Computed values

DFT-r2SCAN run on PdPtAg2 (P63/mmc) finished: states at the Fermi level = 0.43 per eV per atom
DFT-r2SCAN run on ZnRh3Y3 (Cmcm) finished: states at the Fermi level = 0.60 per eV per atom
DFT-r2SCAN run on Zr2HfAs2 (P4/mbm) finished: states at the Fermi level = 0.37 per eV per atom
DFT-r2SCAN run on Ba3Si23 (Pm-3n) finished: states at the Fermi level = 0.45 per eV per atom